{"compound": "threefold-coordinated Ge (three Ge neighbours) with added NH2, close to the interface of GeO2 on Ge(001)", "system": "distance from interface 2 into the Ge: 1.4 Å", "method": "DFT-r2SCAN", "remark": "one site in one model; the site was built around H, so may be tight; a lower structure may be missing; the passivant also bonds to other atoms; its depth differs with its charge; not checked against measurements", "passivation energy relative to molecular N2 and H2, EF at Ge mid-gap, negative when exothermic [eV]": -1.29, "reaction energy for passivation by NH3 with release of 1/2 H2 (EF at Ge mid-gap, negative = exothermic) [eV]": -0.30}
{"compound": "Si dangling bond (backed by two O and one Si) with added NH2 near the interface of SiO2 on Si(001) (model 2)", "system": "0.9 Å deep in a-SiO2, measured from interface 1", "method": "HISS", "remark": "one site in one model; the defect moves or rebonds away from this site; the site was built around H, so may be tight; a lower structure may be missing; its depth differs with its charge; not checked against measurements", "passivation energy relative to molecular N2 and H2, EF at Si mid-gap, negative when exothermic [eV]": -1.81, "reaction energy for passivation by NH3 with release of 1/2 H2 (EF at Si mid-gap, negative = exothermic) [eV]": -0.58}